First-principles data

Crystal, Space group, Case, Method, Remark, Result
CaLaCuSe2S, Cmcm, electrons, HSE06 with spin–orbit coupling, -, largest ratio of power factor to scattering time at room temperature 4.1 ×10¹⁰ W/(m K² s); largest ratio of power factor to scattering time at 600 K 11 ×10¹⁰ W/(m K² s); largest ratio of power factor to scattering time at 900 K 20 ×10¹⁰ W/(m K² s)
ScCuSi, P-62m, mobile holes (h⁺), r²SCAN with spin–orbit coupling, "The undoped crystal's own electrons and holes change the coefficient by 10 μV/K or more up to 10²¹ per cm³ at 300 K, up to 10²¹ at 600 K and up to 10²¹ at 900 K, and the second set's often at heavier doping and lower temperature too. Those values, of which some even have their sign reversed, hang on the overlap, and on giving electrons and holes the same relaxation time. r2SCAN can close a real gap. HSE06 gives these bands no gap", largest ratio of power factor to scattering time at 900 K 1.2 ×10¹⁰ W/(m K² s)
TmBi2O4Br, P4/mmm, holes, HSE06 hybrid DFT, -, largest ratio of power factor to scattering time at room temperature 12 ×10¹⁰ W/(m K² s); largest ratio of power factor to scattering time at 600 K 36 ×10¹⁰ W/(m K² s); largest ratio of power factor to scattering time at 900 K 56 ×10¹⁰ W/(m K² s)
beta-SrNH, -, mobile holes (h⁺), r²SCAN with spin–orbit coupling, -, largest ratio of power factor to scattering time at room temperature 13 ×10¹⁰ W/(m K² s); largest ratio of power factor to scattering time at 600 K 40 ×10¹⁰ W/(m K² s); largest ratio of power factor to scattering time at 900 K 62 ×10¹⁰ W/(m K² s)
Sr6Se5, C2/m, electrons in the conduction band, HSE06 with spin–orbit coupling, -, largest ratio of power factor to scattering time at room temperature 11 ×10¹⁰ W/(m K² s); largest ratio of power factor to scattering time at 600 K 26 ×10¹⁰ W/(m K² s); largest ratio of power factor to scattering time at 900 K 38 ×10¹⁰ W/(m K² s)
Sr4Sn4O11, Pm, electrons in the conduction band, r²SCAN with spin–orbit coupling, "The undoped crystal's own electrons and holes change the coefficient by 10 μV/K or more up to 10¹⁹ per cm³ at 600 K and up to 10¹⁹ at 900 K, and the second set's often at heavier doping and lower temperature too. Those values hang on the gap, and on giving electrons and holes the same relaxation time. r2SCAN usually makes a gap too narrow. HSE06 gives these bands a gap of 0.64 eV", largest ratio of power factor to scattering time at room temperature 2.7 ×10¹⁰ W/(m K² s); largest ratio of power factor to scattering time at 600 K 7.2 ×10¹⁰ W/(m K² s); largest ratio of power factor to scattering time at 900 K 13 ×10¹⁰ W/(m K² s)
NH4AgMoS4, I-4, mobile holes (h⁺), HSE06 with spin–orbit coupling, -, largest ratio of power factor to scattering time at room temperature 24 ×10¹⁰ W/(m K² s); largest ratio of power factor to scattering time at 600 K 40 ×10¹⁰ W/(m K² s); largest ratio of power factor to scattering time at 900 K 54 ×10¹⁰ W/(m K² s)
Sb2Te2Se, R3m, mobile holes (h⁺), r²SCAN with spin–orbit coupling, "The undoped crystal's own electrons and holes change the coefficient by 10 μV/K or more up to 10¹⁸ per cm³ at 300 K, up to 10¹⁹ at 600 K and up to 10²⁰ at 900 K, and the second set's often at heavier doping and lower temperature too. Those values hang on the gap, and on giving electrons and holes the same relaxation time. r2SCAN usually makes a gap too narrow. HSE06 gives these bands a gap of 0.28 eV", largest ratio of power factor to scattering time at room temperature 18 ×10¹⁰ W/(m K² s); largest ratio of power factor to scattering time at 600 K 41 ×10¹⁰ W/(m K² s); largest ratio of power factor to scattering time at 900 K 65 ×10¹⁰ W/(m K² s)